compound & space group & theory & remark & energy of mixing from GaP and InP in the F-43m structure [meV/atom] \\
\hline
luzonite-type InGa3P4 & P-43m & DFT (LDA) & doubtful: it includes the strain energy of another functional's geometry & 21.14 \\